With LAK on r2SCAN geometries, we obtain for an O atom (bonded to 1 In, 1 Ga and 2 Zn; 3.98 Å from the defect) at interstitial H (charge -1; as H on metal; nearest metals Zn at 1.6 Å, In at 2.1 Å, Ga at 2.3 Å, Ga at 2.9 Å and Ga at 3.0 Å) in amorphous InGaZnO4 (cooled at 270 K/ps) (remark: such values missed their lab check; a learned potential made the glass; usually not the lowest form at this charge) a ¹⁷O quadrupolar coupling constant C_Q of 1.74 MHz.